| Formula | System | Method | Remark | log10 of the relative uptake rate on Ru(0001) versus SiOCH at 150 °C | log10 of the relative uptake rate on Ru(0001) versus SiOCH at 250 °C | log10 of the relative uptake rate on Ru(0001) versus SiOCH at 350 °C |
|---|---|---|---|---|---|---|
| bare Ru(0001) versus methylated amorphous SiO2 (a model of SiOCH), with 2.8 Si-CH3 and 1.4 OH per nm² | initial uptake of RuO4 after the inhibitor bis(dimethylamino)dimethylsilane (100 Pa; a layer with a one-molecule gap in each cell wherever it stays, which leaves SiOCH with none), precursor at 10 Pa | transition-state theory on rev-vdW-DF2//r2SCAN+rVV10 (no better than guessing on published processes) | this method missed its lab check on sticking probabilities; first steps on ideal surfaces, not a film's selectivity; one patch of a glass that a learned potential made; the slab may have a lower form; this approach missed its lab check on selectivity; uptake on Ru(0001) may be too high; uptake on SiOCH may be too low | 13.8 | 11.9 | 10.6 |